First-principles data

ωB97X-D3(BJ) run on reaction of Rh(CH3O)Cl2 with CH3OH to form Rh(CH3O)2Cl and HCl in the gas phase finished: new Rh–O bond length in the first product = 1.81 Å, MBO(Rh–O) for the new bond in the first product = 0.96, Hirshfeld atomic charge of rhodium in product 1 = 0.52 e, new H–Cl bond length in the second product = 1.28 Å, Mayer bond order between the newly bonded H and Cl atoms in the second product = 0.99